Simulation summary

r2SCAN+U run on NaFePO4 (P21/c) finished: magnetic moment per atom = 0.00 μB per atom